Calculated properties

InSbS4 in P2/m, No. 10 was studied in r²SCAN+rVV10, where its stiffness coefficient c46 equals -1.0 GPa.
potassium scandium tungstate in C2/c, No. 15 was studied in r²SCAN, where its average Bader charge of K equals 0.87 e, its average Bader charge of Sc equals 2.18 e, its average Bader charge of W equals 3.10 e and its average Bader charge of O equals -1.16 e.
Within r²SCAN, Y12Co6Te in Im-3 is found to have a ħω_p of 1.30 eV, a Fermi-surface rms average of vF of 1.70 ×10⁵ m/s, a λ × ρ0 of 54.0 ×10⁻¹⁶ Ω m² and a spin polarization of the current of 80 %.
Within r²SCAN, K2SrNpF8 in Pmmm is found to have an energy above the convex hull of 32 meV/atom, a cohesive energy Ec of 5.01 eV/atom, a density ρ of 4.58 g cm⁻³ and a ΔHf (incl. SOC) of -3.772 eV/atom.
Ba2Ca2BiSbSe in I4mm was studied in r²SCAN+rVV10 shifted to the HSE06 gap, where its refractive index at 589 nm (E ⊥ c) equals 3.88 and its refractive index at 589 nm for light polarized along c equals 3.81.
Within r²SCAN, Li3IO4 in Pmn21, No. 31 is found to have a me* along c of 0.81 m₀, an electron effective mass along the a axis of 1.8 m₀ and an electron effective mass along b of 5.9 m₀.
Within r²SCAN, Nb5Ru in Cmmm is found to have a stiffness coefficient c44 of 56.0 GPa, a stiffness coefficient c55 of 41.3 GPa and a stiffness coefficient c66 of 93.2 GPa.
Within r²SCAN, Y6Pt2Sn in Immm, No. 71 is found to have an ε″ (interband, 0.5 eV) of 75, an ε″ (interband, 0.75 eV) of 46, an ε″ (interband, 1 eV) of 38, an ε″ (interband, 1.25 eV) of 27, an ε″ (interband, 1.5 eV) of 20 and an ε″ (interband, 2 eV) of 15.
Mg2MoIr5B2 in P4/mbm, No. 127 was studied in r²SCAN, where its mean atoms-in-molecules (AIM) basin volume for Mg equals 5.2 Å3, its mean atoms-in-molecules (AIM) basin volume for Mo equals 12.7 Å3, its mean atoms-in-molecules (AIM) basin volume for Ir equals 19.6 Å3 and its mean atoms-in-molecules (AIM) basin volume for B equals 6.3 Å3.
Pr2CoPtO6 in P21/c, No. 14 was studied in r²SCAN+U shifted to the HSE06 gap, where its long-wavelength index of refraction equals 2.33, its electronic part of the relative permittivity (εel) equals 5.41, its 589 nm refractive index equals 2.42, its long-wavelength birefringence equals 0.035, its birefringence at 589 nm equals 0.041 and its Abbe number equals 17.
Within r²SCAN+U, Ba3MnSn2O9 in P-3m1, No. 164 is found to have a bulk/shear modulus ratio of 1.50, a compressional wave velocity of 6.55 km s⁻¹, a shear-wave speed cs of 3.89 km s⁻¹, an average acoustic velocity of 4.31 km s⁻¹, a θD of 541 K and a minimum lattice thermal conductivity κ_min of 1.4 W/m-K.
Ni2TiSi in P63/mmc was studied in r²SCAN, where its formation energy equals -0.70 eV/atom.